Calculated properties

Task: estimate the PBEsol result for In2AlP2As in P3m1.
Answer: hole effective mass (harmonic mean over directions) 0.148 m0

Q: What does TASK give for COTe in R3m (-1% [11-20] uniaxial strain) (remark: doubtful)?
A: The hole effective mass (harmonic mean over directions) is 2.058 m0.

Task: estimate the r²SCAN+D3(BJ) result for orthorhombic Sb2S3 ([001], [010] shear strain component = +0.75%).
Answer: hole effective mass (harmonic mean over directions) 0.652 m0, energy difference ΔE with respect to the unstrained lattice 0.138 meV/atom and stress in shear 0.243 GPa

Q: What does PBEsol give for NaAgTlPO4 in I-4 (in the KNaTlPO4 lattice)?
A: The hole effective mass (harmonic mean over directions) is 2.161 m0.